{"compound": "a-Zr-Nb-Al-O (cation ratio Zr:Nb:Al = 58:26:16)", "method": "r2SCAN", "remark": "a learned potential made the glass", "static dielectric constant": 20.3}
{"compound": "amorphous As21Ge21S58", "method": "r2SCAN with HSE06's shift", "remark": "a learned potential made the glass; this method failed a lab check: Tauc gap, between like materials", "calculated optical band gap (Tauc) [eV]": 2.19}